Calculated properties

When the (11-20) surface of RbY2TlS4 (P-6m2) (10.0 Å film) is calculated with HISS, the CBM depth below vacuum is 1.63 eV.